* the reaction CHNH* → HCN* + H* on Mo(321): harmonic transition-state theory on optB88-vdW//rev-vdW-DF2 (remark: the same calculation in rev-vdW-DF2 missed its lab check on barriers) log10 k_f(200 °C) in s⁻¹ 2.3, log10 k_f(300 °C) in s⁻¹ 4.2, log10 k_f(400 °C) in s⁻¹ 5.6, log₁₀(k_−1/s⁻¹), reverse step, per site with θ = 1 for each reacting adsorbate, T = 300 °C -3.7
* elementary step Rh(CH3C(O)CHC(CH2)O)(C2H4)2* → Rh(C2H4)2* + CH3C(O)CHC(CH2)O* over the Rh(211) slab: harmonic transition-state theory on optB88-vdW//rev-vdW-DF2 (remark: the same calculation in rev-vdW-DF2 missed its lab check on barriers) log10 k_f(200 °C) in s⁻¹ 4.3, log10 k_f(300 °C) in s⁻¹ 5.9, log10 k_f(400 °C) in s⁻¹ 7.1
* conversion of adsorbed Ru(CH2CHCH2)2 and adsorbed oxygen into adsorbed Ru(CH2CHCH2) and adsorbed CH2CHCH2O on Ru(0001): harmonic transition-state theory on rev-vdW-DF2 (remark: this method missed its lab check on barriers; the path may rise further; a lower path, on which other bonds change too, may exist; the barrier may be far too high, as the path may not begin at the reactant's lowest pose; only an estimate, as no saddle converged) log10(k_f/s⁻¹) at 200 °C, per site at unit coverages -7.3, log10(k_f/s⁻¹) at 300 °C, per site at unit coverages -3.6, log10(k_f/s⁻¹) at 400 °C, per site at unit coverages -0.9, log₁₀(k_−1/s⁻¹), reverse step, per site with θ = 1 for each reacting adsorbate, T = 300 °C 4.0
* cyclo[CCCH2CH2CCCH2CH]* → cyclo[CCCH2CHCCCHCH2]* + H* on Ir(211): harmonic transition-state theory on RPBE//rev-vdW-DF2 log10 k_f(200 °C) in s⁻¹ 4.5, log10 k_f(300 °C) in s⁻¹ 6.0, log10 k_f(400 °C) in s⁻¹ 7.0, log₁₀(k_−1/s⁻¹), reverse step, per site with θ = 1 for each reacting adsorbate, T = 300 °C 4.2